Task: estimate the r²SCAN result for an O atom (neighbours Ga at 1.84 Å (which has 4 O), Zn at 1.95 Å (4 O), In at 2.09 Å (5 O); 2.58 Å from the defect) at an O vacancy holding one H (charge +1; as H on metal; the missing O was bonded to 1 In, 1 Ga and 1 Zn; nearest metals Zn at 2.0 Å, Ga at 2.0 Å, In at 2.5 Å, Ga at 2.7 Å and Ga at 3.1 Å) in amorphous InGaZnO4 (remark: such values missed their lab check; a learned potential made the glass).
Answer: ¹⁷O NMR quadrupolar coupling parameter C_Q 5.25 MHz and quadrupole asymmetry parameter η 0.35